DFT results

Nb4N3 [I4/mmm], Sn solute, rich limits set by the pure elements or spontaneous vacancies, ignoring other compounds; PBEsol on r²SCAN geometries (remark: the same calculation in r2SCAN missed its lab check; this route is in doubt); Q (V_Nb mechanism, equilibrium, Nb-rich, from the most stable site): 5.16 eV; activation energy for Nb-vacancy-mediated diffusion at equilibrium under N-rich conditions, referenced to the most stable site: 3.12 eV
diniobium nitride [P-31m], Pt solute, rich limits set by the pure elements or spontaneous vacancies, ignoring other compounds; r²SCAN (remark: this method missed its lab check); Q (V_Nb mechanism, equilibrium, Nb-rich, from the most stable site): 5.78 eV; activation energy for Nb-vacancy-mediated diffusion at equilibrium under N-rich conditions, referenced to the most stable site: 4.20 eV